Calculated properties

Within r2SCAN+rVV10, ScAuO₂ (No. 194) is found to have a calculated E_g of 2.2 eV.

Within HSE06 with spin-orbit coupling, AuBiO₂ (No. 11) is found to have a calculated E_g of 1.6 eV.